Calculated properties

Al<sub>3</sub>CuPt<sub>4</sub>(100) surface (Fmmm, orthorhombic), t<sub>film</sub> = 9.9 Å
functional: DFT-LDA
remark: doubtful
electronic DOS in a window of about ±0.2 eV centered on the Fermi energy: 0.383 states/eV per atom

TaCrAlC (P-6m2), (11-20) surface, 6.0 Å film
functional: r²SCAN
electronic DOS in a window of about ±0.2 eV centered on the Fermi energy: 0.495 states/eV per atom
spin polarization P close to the Fermi level: 28.72 %

Sn<sub>3</sub>U(111) surface (Pm-3m, cubic), t<sub>film</sub> = 5.2 Å
functional: GGA-PBEsol
remark: not the ground state; doubtful
electronic DOS in a window of about ±0.2 eV centered on the Fermi energy: 2.107 states/eV per atom
maximum atom-resolved spin moment: 2.348 μB

HfAgGe2 (P4/nmm), (100) surface, 5.8 Å film
functional: GGA-PBEsol
electronic DOS in a window of about ±0.2 eV centered on the Fermi energy: 0.550 states/eV per atom

RhCaN(110) surface (P4/mmm, tetragonal), t<sub>film</sub> = 10.1 Å
functional: GGA-PBEsol
electronic DOS in a window of about ±0.2 eV centered on the Fermi energy: 0.408 states/eV per atom

PdTi (P4/mmm, tetragonal)
functional: HISS
electronic DOS in a window of about ±0.2 eV centered on the Fermi energy: 0.897 states/eV per atom
mean Fermi speed: 4.663 10⁵ m/s

Ti3Cu2Ga (P4/mmm)
functional: GGA-PBEsol
electronic DOS in a window of about ±0.2 eV centered on the Fermi energy: 0.995 states/eV per atom
Voigt–Reuss–Hill shear modulus: 52.75 GPa
Young's modulus E in the Hill approximation: 140.4 GPa
single-crystal elastic constant C11: 164.3 GPa
single-crystal elastic constant C12: 115.1 GPa
single-crystal elastic constant C13: 124.3 GPa

Ta<sub>2</sub>CN(11-20) surface (P3m1, trigonal), t<sub>film</sub> = 4.8 Å
functional: r²SCAN
electronic DOS in a window of about ±0.2 eV centered on the Fermi energy: 0.362 states/eV per atom